Simulation summary

Crystal & Case & Theory & Remark & Transition-state energy relative to that on the clean surface, both referenced to the gas phase [eV] \\
\hline
elementary step CH$_{3}$CH$_{2}$OH* → CH$_{3}$CHOH* + H* over Mo(110) in the presence of 1.7 adsorbed PhEt molecules per nm² & 1.75 nm² cell, PhEt: ethylbenzene & RPBE//rev-vdW-DF2 & the search may have missed a lower arrangement of the layer; the clean surface's cell may differ in width & 0.62 \\
reaction Mo((CH3)3CN)2(N(CH3)2)2* + H* → Mo((CH3)3CN)2(N(CH3)2)* + HN(CH3)2* on Si-terminated tetragonal MoSi2(112) precovered with 4.8 H per nm² & supercell area of 1.65 nm² & optB88-vdW//rev-vdW-DF2 & the same calculation in rev-vdW-DF2 missed its lab check on clean surfaces' barriers; the surface itself rearranges; the clean surface's cell may differ in width & -0.05 \\
reaction SiH3CH3* → CH3* + SiH3* on Si-terminated CoSi2(111) precovered with 5.4 CH3 per nm² & supercell area of 1.12 nm² & optB88-vdW//rev-vdW-DF2 & the same calculation in rev-vdW-DF2 missed its lab check on clean surfaces' barriers; the surface itself rearranges; it binds differently on the clean surface & -0.03 \\
the reaction Ni(EtCp)2* → Ni(EtCp)* + (EtCp)* on Ni/Si-terminated NiSi(111) precovered with 2.6 Si per nm² & 1.54 nm² cell & rev-vdW-DF2 & this method missed its lab check on clean surfaces' barriers; DFT didn't follow the whole path; the clean surface's value is doubtful & 0.90 \\
the reaction Cu(hfac)(vtms)* → Cu(hfac)* + vtms* on Al-terminated θ-CuAl2(001) precovered with 1.6 hfac per nm² & 1.83 nm² cell, hfac: hexafluoroacetylacetonate, vtms: vinyltrimethylsilane, SiC5H12 & rev-vdW-DF2 & this method missed its lab check on clean surfaces' barriers; the surface itself rearranges; the layer rearranges into a higher form than its reference, and a lower one may exist; it binds differently on the clean surface; the clean surface's value is doubtful; further bonds break past the saddle & 0.83 \\
CH$_{3}$CH$_{2}$I* → CH$_{3}$CHI* + H* on Rh(111) already carrying 5.0 × 10¹⁴ I adatoms/cm² & supercell area of 1.01 nm² & optB88-vdW//rev-vdW-DF2 & the same calculation in rev-vdW-DF2 missed its lab check on clean surfaces' barriers; the clean surface's value is doubtful & 1.36 \\
dissociation of adsorbed AlCl3 into adsorbed AlCl2 and Cl on the Br-covered, Al-terminated Al3Ta(110) surface (7.2 Br nm⁻²) & surface cell area 1.4 nm² & r²SCAN+rVV10//rev-vdW-DF2 & the same calculation in rev-vdW-DF2 missed its lab check on clean surfaces' barriers; the layer has a lower arrangement that the search missed; the surface itself rearranges; may include a further rebuilding of the surface; it binds differently on the clean surface & 1.47 \\
TiF$_{4}$* + Al* → TiF$_{3}$* + AlF* on Al$_{3}$Ti(110) (Al termination, precovered with 17.1 Al per nm²) & supercell area of 1.4 nm² & optB88-vdW//rev-vdW-DF2 & the same calculation in rev-vdW-DF2 missed its lab check on clean surfaces' barriers; a structure isn't fully relaxed; the surface itself rearranges; the clean surface's value is doubtful; the barrier may be too low, as DFT didn't follow the whole path; DFT didn't follow the whole path; it binds differently on the clean surface & 1.22 \\